Calculated properties

Nb2Mo4IrPt (Pm), neutral Mo-on-Nb antisite (site 2 of 2), 32-atom cell | DFT (r2SCAN) | mean radial displacement of the defect's first coordination shell (positive outward) -0.016 angstrom | largest displacement magnitude among host-lattice atoms 0.087 angstrom
PdCrO2 (C2/m), neutral B interstitial, 32-atom cell | DFT (PBE) | density of states within about 0.4 eV of the Fermi energy 0.313 states/eV per atom | total spin moment per cell 0.017 μB | maximum atom-resolved spin moment 2.390 μB
ilmenite MgTiO3, (0001) slab, 18.5 Å film | DFT (PBE) (remark: doubtful: it includes the strain energy of another functional's geometry) | surface energy 1.11 J m⁻²
WMo2S6 (Cm), two-dimensional structure, 2 layers | hybrid DFT (HSE06) (remark: doubtful) | E_vac − E_CBM 4.10 eV
ordered Sc0.5In0.5N (P3m1), N-site O (next to 3 In and 1 Sc), under +3.6% of biaxial strain in the (0001) plane, 1 in 18 | DFT (PBE) (remark: doubtful) | c lattice constant 5.255 angstrom
Si5C3Ge2 (C2), (100) surface, 7.6 Å film | DFT (PBEsol) | average nearest-neighbor distance 1.971 angstrom | slab thickness between the outermost nuclei 6.658 angstrom | min. internuclear distance 1.788 angstrom
ordered Al0.5Ga0.5As (P3m1) | DFT (PBEsol) | largest normal-mode wavenumber at the simulation cell's Brillouin-zone center 354.1 cm-1
TaSiC2 (P3m1), (11-20) slab, 8.0 Å film | DFT (r2SCAN) (remark: doubtful: it includes the strain energy of another functional's geometry) | surface energy 2.17 J m⁻²
ordered Na0.5Li0.5S (C2/m), (0 1 0) slab, 11.4 Å film | DFT (PBE) | E_vac − E_CBM 3.58 eV
HfMoCN (P3m1) | DFT (PBE) (remark: without LO-TO splitting) | ω_max(Γ) 695 cm-1
PtSeTe (P-3m1), (10-10) slab, 10.2 Å film | DFT (PBE) | density of states within about 0.2 eV of the Fermi energy 0.300 states/eV per atom
antifluorite K2O, (1 1 0) slab, 6.7 Å film | DFT (r2SCAN) | valence band maximum below the vacuum level 2.56 eV
Ta2NbGe3Si3 (C2), (0 0 1) slab, 13.3 Å film | DFT (PBEsol) | surface energy 2.29 J m⁻²
ordered AlSe0.5S0.5, neutral Al vacancy (next to 1 Al and 3 S) in a sheet, 36-atom cell | DFT (PBEsol) (remark: doubtful) | work function φ 5.63 eV
ordered GaAlSe1.5S1.5 (Cm) | DFT (PBE) | average electron effective mass 0.18 m0
Hf2NiCu (Amm2), (010) surface, 8.1 Å film | optB88-vdW | work function φ 3.86 eV
ZrMoS4 (P-6m2), Mo-site Nb, 25% Nb | GFN1-xTB (tight binding) (remark: doubtful: it relaxed to a cell whose proportions differ from the given one's by over 8%) | density of states within about 0.4 eV of the Fermi energy 0.486 states/eV per atom
trigonal Te | PBEsol+D3(BJ) | computed energy gap 0.00 eV; vs experimental value: band gap 0.33 eV (298 K)
Cs2Zn2B2As3PO16 (P1) | DFT (PBE) (remark: doubtful: it includes the strain energy of another functional's geometry) | ΔE_f -1.72 eV atom⁻¹
orthorhombic BaPbO3 | SevenNet-0 (machine-learned potential) | ΔE_f -1.75 eV atom⁻¹
Ga2HfMoO8 (Cm) | DFT (PBEsol) | computed energy gap 1.66 eV
ScGaZnO4 (R3m), Sc-site Pb, 1 in 4 | DFT (PBEsol) | cell parameter a 3.318 angstrom | c lattice constant 25.61 angstrom | doped-site bond distance d_avg, averaged over the 6 nearest neighbours 2.317 angstrom | ΔV_atom/V_atom 3.153 %
B2NP (R3m), (11-20) slab, 8.6 Å film | PW91 (remark: doubtful: it includes the strain energy of another functional's geometry) | surface energy 0.45 J m⁻²
quartz (SiO2) (P3221), (0001) slab, 7.3 Å film | PBEsol+D3 | E_vac − E_CBM 4.87 eV; vs experimental value: SiO2 (amorphous): electron affinity 0.9 eV (298 K)